Computed values

Crystal & Space group & System & Functional & Remark & Result \\
\hline
wz-GaN:Ca,Nb with 25% Ca and 12.5% Nb as percentages of all cation sites & - & stress-free, one quasi-random Ga30Ca12Nb6N48 cell & hybrid DFT (HSE06) & the same calculation in r2SCAN+rVV10 missed its lab check & high-frequency dielectric constant perpendicular to the c axis 5.52; electronic dielectric constant along [0001] 5.36 \\
MgO & Fm-3m & vacancy of O, net spin 1 μB at charge +1 and 0 μB at charge 0 & HSE06 + one-dimensional multiphonon theory & other routes probably dominate; such values missed their lab check badly, and real capture can be far faster & electron trapping cross-section at 300 K, direct multiphonon mechanism, trap charge +1 before capture 5.2e-17 cm²; electron trapping cross-section at 150 K, direct multiphonon mechanism, trap charge +1 before capture 5e-17 cm²; electron trapping cross-section at 450 K, direct multiphonon mechanism, trap charge +1 before capture 1.1e-16 cm²; direct multiphonon rate coefficient for electron capture at T = 300 K into the defect with initial charge q = +1 1e-09 cm³/s; Ea of the electron capture cross section around 300 K, defect initially in charge state +1 0.03 eV \\
zircon-type ZrSiO4 & - & v_O–F_O, in its lowest form at each charge & DD-r2SCAN & not checked against measurements & E(+3/+1) - E_VBM 3.96 eV; pressure derivative of the (+3/+1) level position above the valence-band maximum -24 meV/GPa; pressure coefficient of EC − ε(+3/+1) 51 meV/GPa \\
wurtzite-structure AlN with 16.7% of its cation sites occupied by Fe & - & stress-free, one quasi-random Al40Fe8N48 cell, uniform polarization reversal through the layered hexagonal structure & HSE06 on r2SCAN+rVV10 geometries & an electronic state is unsure; a structure wasn't relaxed in its final electronic state & calculated energy gap (at the transition state) 1.9 eV \\
non-crystalline InGaZnO4 formed by cooling at 3 kelvin per picosecond & - & O atom (neighbours Zn at 1.89 Å (which has 4 O), Zn at 1.95 Å (5 O), Zn at 2.05 Å (3 O), In at 2.11 Å (4 O); 2.52 Å from the defect) at an O vacancy holding one H (charge +1; as H on metal; the missing O was bonded to 2 In and 2 Zn; nearest metals Zn at 1.9 Å, In at 2.0 Å, Zn at 2.3 Å, In at 2.4 Å and Ga at 3.4 Å) & DFT (r2SCAN) & not checked against measurements; a learned potential made the glass; without the cell's charged background, about 0.2 eV higher per unit of positive charge; with the core hole its sign may differ & ΔEB(O 1s, initial state) with respect to the pristine-film O average 0.22 eV; O 1s binding energy shift in the initial-state approximation, relative to the same atom without the defect 0.55 eV \\
monoclinic HfO2 & P21/c, no. 14 & Si_Hf–C_O, on the O site with 4 Hf neighbours at a mean 2.20 Å, net spin 0 μB at charge 0 and 1 μB at charge -1 & HISS & it has rearranged away from the named sites; one charge is never the lowest (negative U); this method missed its lab check & E(0/−1) - E_VBM 3.87 eV; E_CBM - E(0/−1) 2.70 eV \\
amorphous Ga-Zn oxide (Ga:Zn = 5:1) & - & O atom (bonded to 2 Ga and 1 Zn; 2.49 Å from the defect) at interstitial H (charge -1; as a hydroxyl; nearest metals Ga at 2.4 Å, Ga at 2.5 Å, Ga at 2.9 Å, Ga at 3.0 Å and Ga at 3.2 Å) & HSE06 on r2SCAN geometries & such values missed their lab check; a learned potential made the glass; metals trap two of the electrons; includes a lasting rearrangement of the glass & ¹⁷O quadrupole coupling constant (C_Q) 4.75 MHz \\
alpha-quartz GeO2 & - & H_i–Al_Ge, charge +1, spin 1/2, about C1 symmetry, nucleus: Ge with 4 O at 1.72 to 1.83 Å, 1.83 Å from the atom with the most spin & PBEsol on HSE06 geometries & HSE06, which gave the structure, may spread the hole too far & germanium-73 quadrupole coupling constant (QCC) -36.7 MHz; Voronoi atomic spin population ρ -0.006 electrons \\
an O vacancy with added F near the interface of Al2O3 on Ge(001) & - & 0.4 Å into the amorphous Al2O3 from interface 1, the upper (001) face of Ge against Al2O3 & TASK & one site in one model; includes a wider rearrangement of the stack; its depth differs with its charge; the same calculation in HSE06 missed its lab check & +1/-1 trap level above the germanium valence band edge 0.32 eV \\
In-Ga-Zn oxide (amorphous, 5:1:3 metal atomic ratio) & - & Ga atom (bonded to 4 O at 1.82 to 1.88 Å), defect-free, quenched sample 5 & DFT (r2SCAN) & such values missed their lab check; a learned potential made the glass & C_Q(⁷¹Ga) -9.2 MHz; EFG tensor asymmetry 0.10 \\
In-Ga-Zn oxide (amorphous, 1:4:1 metal atomic ratio) & - & O atom (neighbours Ga at 1.84 Å (which has 4 O), Ga at 1.92 Å (5 O), In at 2.15 Å (4 O); 5.39 Å from the defect) at an O vacancy holding one H (charge 0; as H on metal; the missing O was bonded to 3 Ga and 1 Zn; nearest metals Ga at 1.7 Å, Ga at 1.9 Å, Ga at 2.5 Å, Zn at 2.7 Å and Ga at 3.6 Å) & HSE06 on r2SCAN geometries & a learned potential made the glass; it may ionize in a larger cell; this form is never the stable one in HSE06 & s-projected atomic spin population (PAW sphere) 0.011 electrons; p-orbital spin population in the atom's PAW sphere 0.083 electrons \\
amorphous In-Ga oxide (In:Ga = 1:2) & - & O atom (bonded to 1 In and 2 Ga; 3.98 Å from the defect) at an O vacancy with one H 3.4 Å away (charge +1; as H on metal; the missing O was bonded to 1 In and 3 Ga; the metals nearest to the vacant site are Ga at 1.8 Å, Ga at 2.0 Å, Ga at 2.2 Å, In at 2.7 Å and Ga at 3.3 Å) & DFT (r2SCAN) & such values missed their lab check; a learned potential made the glass & ¹⁷O quadrupole coupling constant (C_Q) 5.83 MHz; EFG tensor asymmetry 0.36 \\
Si2N2O glass & - & reaction Si-O + CH3OH → Si-OCH3 + H-O of one molecule with one Si-O bond, mean over 3 typical bonds & PBE0-D3(BJ) on r2SCAN+rVV10 geometries & barely checked against measurements; a learned potential made the glass; probably about 0.2 eV too low, to judge by coupled cluster on molecules; at some sites the attacked bond doesn't fully break; at some sites a higher saddle may lie on the way & E(TS) − E(free molecule) − E(empty glass) 3.28 eV \\
BeTe & F-43m & cleavage on the (111) plane, cut between atomic planes 2.45 Å apart, with Be outermost on one side and Te on the other & DFT (r2SCAN) & on a k-mesh that may miss the band edges & calculated energy gap Eg with the separation across the cleavage plane rigidly increased by 0.15 Å 2.43 eV; calculated energy gap Eg with the separation across the cleavage plane rigidly increased by 0.3 Å 2.34 eV; calculated energy gap Eg with the separation across the cleavage plane rigidly increased by 0.45 Å 2.19 eV; calculated energy gap Eg with the separation across the cleavage plane rigidly increased by 0.6 Å 1.99 eV; calculated energy gap Eg with the separation across the cleavage plane rigidly increased by 0.66 Å 1.90 eV; calculated energy gap Eg with the separation across the cleavage plane rigidly increased by 0.8 Å 1.67 eV \\
ordered Ga0.5Al0.5Sb & P-4m2, no. 115 & H_Sb defect, an ordered alloy & r2SCAN+rVV10 with HSE06 band edges & - & lowest charge state that is stable -2 e \\
the reaction IrCl* → Ir* + Cl* on Al/Ir-terminated IrAl(110) precovered with 6.8 Al(CH3) per nm² & - & 1.02 nm² cell & harmonic transition-state theory on RPBE//rev-vdW-DF2 & the layer rearranges into a higher form than its reference, and a lower one may exist; an adsorbed state may be short-lived; only an estimate, as no saddle converged & log10 of the reverse rate coefficient in s⁻¹ per surface site at 300 °C, for unit coverages of the reacting species 13.1 \\